According to r²SCAN+rVV10, Na6PbI8 (Fm-3m, no. 225) has an energy separation ΔE to the next valence band of 0.44 eV.
At the r2SCAN level, CrMnB (C2/c, no. 15) shows an avg. Bader charge (Cr) of 0.62 e, an avg. Bader charge (Mn) of 0.34 e and an avg. Bader charge (B) of -0.96 e.
According to r2SCAN, ABW-type LiZnAsO4·H2O has a C44 of 28.3 GPa, a C55 of 17.1 GPa and a C66 of 20.7 GPa.
At the r²SCAN shifted to the HSE06 gap level, Hf2Ni2AlSb (I-42d) shows a computed E_onset − E_g of 0.16 eV, a photon energy at which the direct absorption coefficient reaches 10 μm⁻¹ of 1.36 eV, a direct contribution to the absorption coefficient at 589 nm of 46 per μm and a theoretical maximum power conversion efficiency of a 0.5 μm thick solar cell from direct absorption of 18.7 %.
At the r²SCAN+rVV10 level, Ca3P (Pnma, no. 62) shows a magnetic moment on the phosphorus atom of 0.06 Bohr magnetons.
At the r2SCAN level, YRu6As4 (P-6m2, no. 187) shows a per-atom electron population of the occupied As(4p) states of 3.3 and an E_F-referenced center of mass of the occupied As 4p partial DOS of -4.88 eV.
According to r2SCAN, Ru4Ga3Ge (Pmmm, no. 47) has a plasma frequency ω_p of 6.68 eV, a √⟨v_F²⟩ of 5.34 ×10⁵ m/s, a figure of merit ρ_0λ of 7.30 ×10⁻¹⁶ Ω m², a lowest Drude plasma frequency of 6.19 eV, a maximum plasma frequency of 6.95 eV and a ρ × λ (best axis) of 6.71 ×10⁻¹⁶ Ω m².
According to r2SCAN, NaLi3MnH6 (R-3m, no. 166) has a hole effective mass in the ab plane of 42 m0.
According to r2SCAN, CaMg2Al6O12 (P-6, no. 174) has a C11 of 407 GPa, a C12 of 143 GPa, a C13 of 89.6 GPa, a C33 of 499 GPa and a C44 of 119 GPa.
According to r2SCAN, Zr2RuIr3Si4 (P-4m2, no. 115) has an imaginary part of the interband dielectric function at 3 eV of 16 and an imaginary part of the interband dielectric function at 5 eV of 10.
According to r2SCAN, FePt3 (I4/mmm, no. 139) has a C11 of 306 GPa, a C12 of 220 GPa, a C13 of 200 GPa, a C33 of 332 GPa, a C44 of 103 GPa and a C66 of 119 GPa.
According to r²SCAN+U, Li2MnHfO4 (I-4m2) has an electron effective mass m_n* (density of states) of 1.4 m0, a N_C (300 K) of 4.3e+19 per cm³, an energy distance to the next-lowest conduction band with the same spin orientation of 0.75 eV, an effective mass (holes) of 14 m0, a valence band DOS mass of 19 m0 and a valence band effective density of states N_v at room temperature of 2e+21 per cm³.